Sr-Ag-Cd compound SrAg4Cd2 (P42/mnm)
functional: DFT (r2SCAN)
ρ_calc: 8.01 g cm⁻³
formation energy with respect to competing phases: 46 meV per atom
cohesion energy: 2.36 eV/atom
Fermi-level density of states: 0.39 per eV per atom

rhenium boride Re2B3 (P63/mmc)
functional: DFT (r2SCAN)
ρ_calc: 13.90 g cm⁻³
formation energy with respect to competing phases: 14 meV per atom
cohesion energy: 7.14 eV/atom
Fermi-level density of states: 0.31 per eV per atom